Computed values

With r2SCAN, we obtain for SnMn2O5 (Cmcm) a net magnetic moment of 0.0 μB/atom. Calculations on MnMoP2Br2 (P-6m2) (at the lattice parameters of MoReP2Br2) with PBE+D3(BJ) yield a net magnetic moment of 0.0 μB/atom. Calculations on VWS2Se2 (P-6m2) with PBE+D3(BJ) yield a net magnetic moment of 0.1 μB/atom. Calculations on FeCa3F8 (Cmcm) with PBE+U yield a net magnetic moment of 0.3 μB/atom. Calculations on Ni2K4O5 (P21/c) with r2SCAN yield a net magnetic moment of 0.0 μB/atom. With PBE+U, we obtain for Ti3CoO7 (R-3) a net magnetic moment of 0.3 μB/atom. With r2SCAN, we obtain for Ni7Co2Fe3 (P-4m2) a net magnetic moment of 1.4 μB/atom. Calculations on CuInCo (P3m1) with PBEsol yield a net magnetic moment of 0.0 μB/atom. With PBE, we obtain for CrTiN2 (P3m1) (uniaxially strained by -1.5% along [0001]) a net magnetic moment of 0.5 μB/atom. Calculations on Fe3CoPdNi (Amm2) (-1.5% uniaxial strain along [001]) with PBEsol yield a net magnetic moment of 1.7 μB/atom. Calculations on B2 RhFe with PBE yield a net magnetic moment of 2.1 μB/atom. Measurements on RhFe (Pm-3m) find a saturation moment per atom of 1.85 μB (CsCl-type, polycrystal, 52.0 at.% Rh; high-temperature ferromagnetic phase, extrapolated to 0 K, magnetization). With r2SCAN, we obtain for Ni5Mn2Na5O12 (C2) a net magnetic moment of 0.6 μB/atom. Calculations on GdLa3O6 (P3m1) with LDA yield a net magnetic moment of 0.7 μB/atom. With r2SCAN, we obtain for WVN2 (R-3m) (at the lattice parameters of ZrWN2) a net magnetic moment of 0.4 μB/atom. With PBEsol, we obtain for Ta2Ti (Fd-3m) a net magnetic moment of 0.3 μB/atom. With PBE+U, we obtain for LiPd2FeO4 (P4/nmm) a net magnetic moment of 0.0 μB/atom. With PBE+U, we obtain for MnSnAs2O8 (C2/c) a net magnetic moment of 0.2 μB/atom. With PBE+SOC, we obtain for NiMnSe2 (P-3m1) a net magnetic moment of 0.8 μB/atom. Calculations on FeSb (Cmcm) ((001) in-plane biaxial strain of -2.4%, no out-of-plane cell relaxation) with PBEsol yield a net magnetic moment of 0.0 μB/atom. With optB88-vdW+U, we obtain for Pb3Eu (P4/mmm) a net magnetic moment of 0.0 μB/atom. Calculations on NiPtCo2 (R3m) with PBEsol yield a net magnetic moment of 1.1 μB/atom. With PBE, we obtain for RuFe (Cmmm) a net magnetic moment of 1.7 μB/atom. With AM05, we obtain for NbNiO4 (P2/c) a net magnetic moment of 0.2 μB/atom. Calculations on NbVO4 (Pmma) (uniaxially strained by +3% along [010]) with LDA yield a net magnetic moment of 0.3 μB/atom.